Calculated properties

crystal; symmetry; method; colour parameter L*; CIE a*; CIELAB b* (+ yellow, − blue); CIE 1976 a,b chroma
Sr2Pd3Zn2; C2/m; DFT-r2SCAN; 75; 3; 4; 5
TiPdSi; P21/m; DFT-r2SCAN; 79; 0.00; 5; 5